Formula, Symmetry, Method, Elastic modulus C44 [GPa], νH, Longitudinal sound velocity vl (polycrystalline) [km/s], "Speed of sound (shear waves, polycrystal) [km/s]", Debye temperature from elastic constants [K]
SbRuO3, R3c, SevenNet-l3i5 (machine-learned potential), 58.00, 0.383, 5.126, 2.232, 321.1
SrAs2O6, P-31m, MACE-MPA-0 (machine-learned potential), 41.43, 0.282, 6.243, 3.441, 486.1